First-principles data

formula & symmetry & theory & formation energy per atom [eV atom⁻¹] \\
\hline
lithium metavanadate & P2₁/c, no. 14 & DFT-r2SCAN & -2.5 \\
Cu₂BeBS₄ & I4̄2m, no. 121 & DFT-r2SCAN & -0.6 \\
Y2MoO6 & Ccce & DFT-HSE06 & -3.0 \\
Y₂Mg₁₇ & R3̄m, no. 166 & DFT-r2SCAN & 0.0 \\